DFT results

Task: estimate the r2SCAN+rVV10 result for the (001) surface of Nb4C3 [C2/c].
Answer: E<sub>surf</sub> 2.35 J/m2

Task: estimate the DFT-r2SCAN result for farringtonite (Mg<sub>3</sub>(PO<sub>4</sub>)<sub>2</sub>).
Answer: shear modulus G 46 GPa and E-modulus 116 GPa

Q: What does r2SCAN+U give for a neutral oxygen vacancy defect in α-HfMo<sub>2</sub>O<sub>8</sub>?
A: The ΔM<sub>tot</sub> per vacancy is 2 Bohr magnetons.

Task: estimate the DFT-r2SCAN result for a (-131) slab of TlDy<sub>15</sub>O<sub>23</sub>(O<sub>2</sub>) [#1].
Answer: E<sub>surf</sub> 1.06 J/m2

Task: estimate the DFT-r2SCAN result for Ca<sub>3</sub>CdTe<sub>4</sub>O<sub>16</sub> [#3].
Answer: compression modulus 99 GPa

Task: estimate the DFT-HSE06 result for Al<sub>2</sub>Si<sub>9</sub>C<sub>9</sub>O<sub>4</sub> [#156].
Answer: calculated minimum direct band gap 3.07 eV

Q: What does DD-r2SCANH with spin-orbit coupling give for spinel MgIn<sub>2</sub>Se<sub>4</sub>?
A: The DD-r2SCANH minimum direct gap minus fundamental gap is 0.00 eV.

Task: estimate the DFT-r2SCAN result for LiPaO<sub>3</sub> [#167].
Answer: calculated band gap 3.62 eV

Q: What does r2SCAN+rVV10 give for a (100) slab of Mg<sub>2</sub>GeTe<sub>4</sub> [#62]?
A: The ionisation energy is 5.70 eV.

Q: What does DFT-r2SCAN give for NaLaZr<sub>2</sub>O<sub>6</sub> [#26] (elements: metals)?
A: The E<sub>form</sub> of the lowest-energy stoichiometric antisite pair is 0.91 eV.

Task: estimate the DFT-r2SCAN result for a (0001) slab of D024 TiPd<sub>3</sub> [#194].
Answer: E<sub>surf</sub> 1.72 J/m2

Q: What does DFT-r2SCAN give for InHf<sub>9</sub>TaO<sub>21</sub> [#2]?
A: The shear modulus G is 77 GPa and the E-modulus is 197 GPa.

Task: estimate the DFT-r2SCAN result for a (110) slab of Mo<sub>4</sub>Cr<sub>4</sub>Mn<sub>4</sub>Si<sub>23</sub> [#5] (no spin) (remark: may be polar).
Answer: E<sub>surf</sub> 2.15 J/m2

Task: estimate the DFT-HSE06 result for BaMg<sub>2</sub>AlSb<sub>3</sub> [#12].
Answer: calculated minimum direct band gap 1.59 eV and calculated band-gap energy (incl. SOC) 1.14 eV

Task: estimate the DFT-r2SCAN result for TaPtAl [F-43m].
Answer: atomic volume 18.3 Å³ per atom

Q: What does DFT-r2SCAN give for a (201) slab of Sc<sub>3</sub>TaN<sub>4</sub> [#65] (remark: on (201), N next to Ta, H to N and Ta)?
A: The activation barrier E<sub>a</sub> for NH<sub>3</sub>(ads) dissociation calculated with the r2SCAN functional is 0.68 eV and the r2SCAN transition-state energy for NH<sub>3</sub> dissociation is -0.03 eV.